Calculated properties

[DFT-PBE] Ge2STe [Cm], -2.4% uniaxial strain along [100]: b lattice parameter = 4.045 angstrom, c-axis lattice parameter = 6.932 angstrom, mass per unit volume = 5.189 g/cm³, mean nearest-neighbour distance = 2.606 angstrom, min. Ge–1NN distance = 2.502 angstrom, mean transverse strain ε_trans = 0.392 %
[DFT-PBE] NbVO5 [Pmn2_1] (remark: doubtful): b lattice parameter = 4.126 angstrom
[DFT-PBE] InAu7O4 [C2/m]: b lattice parameter = 6.605 angstrom, c-axis lattice parameter = 9.967 angstrom, mass per unit volume = 11.03 g/cm³, lattice parameter β (conventional cell) = 100.1 degrees
[DFT-PBEsol] baddeleyite-type TiO2 [P21/c], +3% biaxial strain in the (100) plane: b lattice parameter = 5.012 angstrom, c-axis lattice parameter = 5.155 angstrom, mass per unit volume = 4.401 g/cm³, mean nearest-neighbour distance = 1.903 angstrom, min. Ti–1NN distance = 1.872 angstrom [experiment: unstrained TiO2 (akaogiite, P21/c): density 4.72 g/cm³]